Simulation summary

Boltzmann equation in PET-MAD, on a structure that the potential relaxed and DFT didn't gives HfPtGe (F-43m, #216) (temperature: 300) a mean lattice thermal conductivity at 300 K by the Boltzmann equation in a learned potential of 19.08 W/(m K), a lattice thermal conductivity in its best direction at 300 K by the Boltzmann equation in a learned potential of 19.08 W/(m K), a lattice thermal conductivity in its worst direction at 300 K by the Boltzmann equation in a learned potential of 19.08 W/(m K), a ratio of the best direction's lattice thermal conductivity to the worst's at 300 K by the Boltzmann equation in a learned potential of 1.00, a mean lattice thermal conductivity with one isotope of each element at 300 K by the Boltzmann equation in a learned potential of 19.35 W/(m K) and a mean width of the phonons, as a share of their frequency, at 300 K by the Boltzmann equation in a learned potential of 0.5 %.
Boltzmann equation in PET-MAD, on a structure that the potential relaxed and DFT didn't predicts that K3Ag3As2 (R-3m, #166) (temperature: 300) has a mean lattice thermal conductivity at 300 K by the Boltzmann equation in a learned potential of 0.65 W/(m K), a lattice thermal conductivity in its best direction at 300 K by the Boltzmann equation in a learned potential of 0.68 W/(m K), a lattice thermal conductivity in its worst direction at 300 K by the Boltzmann equation in a learned potential of 0.59 W/(m K), a ratio of the best direction's lattice thermal conductivity to the worst's at 300 K by the Boltzmann equation in a learned potential of 1.15, a mean lattice thermal conductivity with one isotope of each element at 300 K by the Boltzmann equation in a learned potential of 0.65 W/(m K) and a mean width of the phonons, as a share of their frequency, at 300 K by the Boltzmann equation in a learned potential of 4.6 %.